Calculated properties

When an InGaP (In content 56.25%)/AlAs heterostructure, (001) orientation, at the in-plane lattice constant of GaAs is calculated with HSE06 + SOC, the conduction-band edge of the second layer above that of the first layer is 0.0176 eV, the valence-band edge of the first layer above that of the second layer is 0.119 eV, the computed band gap E_g of the first layer is 1.84 eV and the computed band gap E_g of the second layer is 1.97 eV.

We ran r2SCAN+rVV10 with HSE06 band edges on Pnma GeS(100) on R-3m RbHoO2(10-11), fit 4 (remark: 4f levels left out) and found that its valence-band edge of the film above that of the substrate is 0.149 eV and its conduction-band edge of the film above that of the substrate is -3.23 eV.

When P6/mmm LaCu2(10-11) on Pmmn Cu3Ge(001) is calculated with r2SCAN+rVV10, the separation work is 2.49 J m⁻², the minimum distance across the interface d_min is 2.34 angstrom and the work function of the film minus that of the substrate is -1.44 eV.

We ran r2SCAN+rVV10 on Fm-3m Au(111) on R-3m RbLaS2(10-14), fit 2 (remark: this method failed a lab check: work of separation) and found that its separation work is 0.808 J m⁻².

We ran r2SCAN+rVV10 with HSE06 band edges on C2/m CoGe(001) on Pbca PdS2(001) (remark: this method failed a lab check: a barrier's change between two metals on one substrate) and found that its n-type Schottky barrier is 0.345 eV and its p-type Schottky barrier is 0.560 eV.

When the GaN–a-Zr0.7Al0.3O1.59N0.18 interface is calculated with r2SCAN with hybrid band edges (remark: a learned potential made the glass; this method failed a lab check: barrier for electrons), the conduction-band offset ΔE_c (insulator relative to the semiconductor) is 1.40 eV.

We ran r²SCAN on Hf5Sn4 in P6_3/mcm and found that its modulus of elasticity in shear is 70 GPa and its Young's modulus is 175 GPa.

We ran r²SCAN on the Zr–Cd2SeTe (110) interface and found that its γ_int is -0.510 J m⁻².

When TiO2 (110) (P4_2/mnm) covered by monoclinic SrGeO3 (10-1) is calculated with r2SCAN+rVV10 with HSE06 band edges, the valence-band edge of the film above that of the substrate is -1.15 eV and the conduction-band edge of the film above that of the substrate is 0.749 eV.

We ran r2SCAN+rVV10 with HSE06 band edges on Pnma Ir2Si(010) on P3221 SiO2(10-10) (remark: this method failed a lab check: a barrier's change between two metals on one substrate) and found that its n-type Schottky barrier is 3.86 eV and its p-type Schottky barrier is 4.00 eV.

When the hexagonal WC (10-10)/orthorhombic AuSn4 (010) interface is calculated with r2SCAN+rVV10, the separation work is 1.95 J m⁻², the minimum distance across the interface d_min is 2.24 angstrom and the work function of the film minus that of the substrate is 1.03 eV.

We ran r2SCAN+rVV10 with HSE06 band edges on trigonal InSiTe3 (0001) covered by InSe (0001) (P6_3/mmc) and found that its valence-band edge of the film above that of the substrate is -0.187 eV and its conduction-band edge of the film above that of the substrate is 0.0619 eV.

When cubic AlP (110) covered by cubic BN (110) is calculated with r2SCAN+rVV10 with HSE06 band edges, the valence-band edge of the film above that of the substrate is -1.57 eV and the conduction-band edge of the film above that of the substrate is 1.95 eV.

We ran r2SCAN+rVV10 with HSE06 band edges on monoclinic As2Te3 (201) covered by cubic GaSb (110) and found that its valence-band edge of the film above that of the substrate is 0.669 eV and its conduction-band edge of the film above that of the substrate is 0.618 eV.

When In0.875Ga0.125As/InAs0.3125P0.6875 on In0.625Al0.375As(001) is calculated with HSE06 + SOC, the conduction-band edge of the second layer above that of the first layer is 0.314 eV, the valence-band edge of the first layer above that of the second layer is 0.335 eV, the computed band gap E_g of the first layer is 0.362 eV and the computed band gap E_g of the second layer is 1.01 eV.

We ran r2SCAN+rVV10 on the tetragonal RuO2 (101)/hexagonal ThIr5 (0001) interface, lattice match 2 and found that its separation work is 3.37 J m⁻², its minimum distance across the interface d_min is 1.94 angstrom and its work function of the film minus that of the substrate is 0.612 eV.

When the cubic CdS (110)/tetragonal CuGaSe2 (101) interface is calculated with r2SCAN+rVV10, the separation work is 0.531 J m⁻², the minimum distance across the interface d_min is 2.18 angstrom and the interface dipole Δ is 0.289 eV.

When tetragonal LaSF (001) covered by cubic TiRe (110) is calculated with r2SCAN+rVV10 with HSE06 band edges (remark: this method failed a lab check: a barrier's change between two metals on one substrate), the n-type Schottky barrier is -0.0742 eV and the p-type Schottky barrier is 2.43 eV.

We ran r2SCAN+rVV10 with HSE06 band edges on Cmcm KCuO2(010) on P63/mmc WSe2(0001) and found that its valence-band edge of the film above that of the substrate is -0.0853 eV and its conduction-band edge of the film above that of the substrate is 1.44 eV.

We ran r2SCAN+rVV10 on the trigonal Sc2C (01-11)/orthorhombic YScO3 (100) interface (remark: this method failed a lab check: work of separation) and found that its separation work is 2.19 J m⁻².

When I4/mcm Ni2B(101) on Pnma NiSi(011) is calculated with r2SCAN+rVV10, the separation work is 4.47 J m⁻², the minimum distance across the interface d_min is 2.13 angstrom and the work function of the film minus that of the substrate is 0.183 eV.

When the cubic Li2S (110)/orthorhombic Sr2Ta2O7 (010) interface is calculated with r2SCAN+rVV10, the separation work is 1.06 J m⁻², the minimum distance across the interface d_min is 2.06 angstrom and the interface dipole Δ is 1.41 eV.

We ran r2SCAN+rVV10 on the hexagonal Hf3Al3C5 (0001)/tetragonal CsAgO (110) interface (remark: this method failed a lab check: work of separation) and found that its separation work is 1.80 J m⁻².

When the cubic LaAlO3 (100)/orthorhombic Bi2SiO5 (100) interface is calculated with r2SCAN+rVV10, the separation work is 1.93 J m⁻², the minimum distance across the interface d_min is 1.81 angstrom and the interface dipole Δ is 0.359 eV.